Computed values

Ti2NbSn [Ama2], (110) surface, 10.7 Å film by HSE06 => work function 3.83 eV
BaGaAl(11-20) surface [No. 187], 8.9 Å thin film by vdW-DF-C09 => work function 2.51 eV
LaAuZn2In [I-4m2], (100) surface, 6.5 Å film by r2SCAN+D4+SOC => work function 3.59 eV
CaPtAl(010) surface [No. 57], 11.3 Å thin film by PBEsol => work function 3.48 eV
La₂CoRhO₆(11-20) surface [No. 148], 8.4 Å thin film by r2SCAN => work function 5.07 eV
IrRh2, (001) film, about 11 Å thick, with Ni for the outermost Ir by r2SCAN => work function 4.98 eV
Ag₄Cu(100) surface [No. 129], 11.4 Å thin film by AM05 => work function 4.05 eV
HfTiMnRh, (110) film, about 9 Å thick, with Re for the outermost Mn by PBEsol => work function 4.58 eV
Ti₂Al₃(100) surface [No. 139], 4.2 Å thin film by r2SCAN => work function 3.71 eV
PtSn₂(100) surface [No. 14], 12.1 Å thin film by r2SCAN-L => work function 4.23 eV
ScNi₂Zn(110) surface [No. 123], 8.8 Å thin film by PBEsol => work function 4.05 eV
Nb₂Pt₂Se₃STe₄, 2D form by rSCAN (remark: doubtful) => work function 4.59 eV
ZrSnSe4, Y substituting for Zr in a sheet, 1 in 4 by TASK => work function 6.60 eV
Ta₂Ru₃Al(101) surface [No. 123], 11.8 Å thin film by r2SCAN => work function 3.71 eV
Ag₅Cu₃(100) surface [No. 12], 13.5 Å thin film by r2SCAN => work function 4.27 eV
Ca₂Pd₆Si(0001) surface [No. 166], 5.0 Å thin film by PBEsol => work function 4.57 eV